DFT results

crystal, symmetry, case, method, remark, result
VP2O7, P1, "neutral V-on-P antisite, 40-atom cell", r2SCAN+D3(BJ)-ATM, -, net spin moment of the cell 4 μB; largest spin moment on one atom 0.768 μB
barium bismuth oxyborate (BaBiBO4), "C2/m, No. 12", "neutral Bi-site vacancy, 42-atom cell", TASK, -, net spin moment of the cell 1.001 μB; largest spin moment on one atom 0.373 μB
YPS, "Pnma, No. 62", "substitutional Sr impurity at the Y site (site 2 of 2), 1 in 16", HISS, doubtful, net spin moment of the cell 0.500 μB; largest spin moment on one atom 0.051 μB
Cs2CdNiF6, Fm-3m, "neutral F vacancy, 30-atom cell", DFT-r2SCAN, not the ground state, net spin moment of the cell 5 μB; largest spin moment on one atom 1.758 μB
LaAl3O6, "C2/c, No. 15", "substitutional Sr impurity at the La site, 1 in 4", DFT-r2SCAN, -, net spin moment of the cell 1 μB; largest spin moment on one atom 0.363 μB
Sr3NiPtO6, R-3c, "neutral F interstitial, 44-atom cell", DFT-HSE06, -, net spin moment of the cell 9 μB; largest spin moment on one atom 1.735 μB
ScMnAsO, "P4/nmm, No. 129", "substitutional Hf impurity at the Sc site, 1 in 8", HSE12s, doubtful, net spin moment of the cell 34.97 μB
In4Ga3As7, "P1, No. 1", "neutral As-site vacancy (site 2 of 7), 28-atom cell", MS-PBEl, doubtful, net spin moment of the cell 0.329 μB; largest spin moment on one atom 0.049 μB
CuCNS, "P63mc, No. 186", "substitutional I impurity at the S site, 1 in 8", BLYP, -, net spin moment of the cell 1.001 μB; largest spin moment on one atom 0.375 μB
SrAlVO5, "C2/c, No. 15", "neutral vanadium-on-Sr antisite defect, 32-atom cell", r2SCAN+D3(BJ), -, net spin moment of the cell 3 μB; largest spin moment on one atom 2.188 μB
YAlO3, Pnma, "P substituting for O (4-fold site), 4.17% P", DFT (LDA), -, net spin moment of the cell 1.002 μB; largest spin moment on one atom 0.291 μB
rhombohedral bismuth iron oxide, -, "substitutional Hf impurity at the Fe site, 1 in 6", DFT-HSE06, -, net spin moment of the cell 4 μB; largest spin moment on one atom 4.102 μB
Sn2GeSi5, "P3m1, No. 156", "substitutional Sb impurity at the Ge site (site 2 of 2), 1 in 6", DFT (LDA), doubtful, net spin moment of the cell 0.000 μB; largest spin moment on one atom 0.000 μB
RbCrS2O8, "P-3, No. 147", "substitutional vanadium impurity at the S site, 1 in 6", DFT-r2SCAN, -, net spin moment of the cell 8 μB; largest spin moment on one atom 2.256 μB
Li2HfBr6, "P-31m, No. 162", "neutral Br-site vacancy, 27-atom cell", r2SCAN+D3(BJ), -, net spin moment of the cell 0.999 μB; largest spin moment on one atom 0.335 μB
Mn2CoAl, "F-43m, No. 216", "substitutional Ag impurity at the Mn site (next to 4 Al and 4 Mn), 6.25% Ag", N12, "doubtful: the moment doesn't fit the electron count, so bands are partly filled on this k-mesh", net spin moment of the cell 20.17 μB; largest spin moment on one atom 2.337 μB
lithium yttrium double tungstate (LiYW2O8), "P2/c, No. 13", "substitutional Pb impurity at the Li site, 1 in 4", DFT (LDA), "doubtful: the moment doesn't fit the electron count, so bands are partly filled on this k-mesh", net spin moment of the cell 0.833 μB; largest spin moment on one atom 0.184 μB
cadmium iron oxide (CdFe2O4), "I41/amd, No. 141", "neutral O-site vacancy, 28-atom cell", AM05+U, -, net spin moment of the cell 0.000 μB; largest spin moment on one atom 4.343 μB
LiLuTe2, P-3m1, "neutral Te vacancy, 36-atom cell", DFT-r2SCAN, "doubtful: the moment doesn't fit the electron count, so bands are partly filled on this k-mesh", net spin moment of the cell 0.786 μB; largest spin moment on one atom 0.062 μB
Li4TeO5, "P-1, No. 2", "substitutional F impurity at the O site (site 5 of 5), 1 in 20", DFT-r2SCAN, -, net spin moment of the cell 1 μB; largest spin moment on one atom 0.200 μB
Li8N2Te, "I41md, No. 109", "substitutional As impurity at the Te site, 1 in 4", r2SCAN+D3(BJ)-ATM, "doubtful: the moment doesn't fit the electron count, so bands are partly filled on this k-mesh", net spin moment of the cell 0.668 μB; largest spin moment on one atom 0.090 μB
barium indium oxide (Ba2In2O5), "C2/c, No. 15", "neutral In-site vacancy, 36-atom cell", PBEsol+D3, -, net spin moment of the cell 3 μB; largest spin moment on one atom 0.814 μB
Cd2ZnS3, Cm, "P substituting for S (site 5 of 6), 1 in 18", DFT-PBEsol, doubtful, net spin moment of the cell 0.246 μB; largest spin moment on one atom 0.049 μB
CuAu-ordered copper indium disulfide, "P-4m2, No. 115", "substitutional Pt impurity at the In site, 1 in 8", PBEsol+U, doubtful, net spin moment of the cell 0.480 μB; largest spin moment on one atom 0.170 μB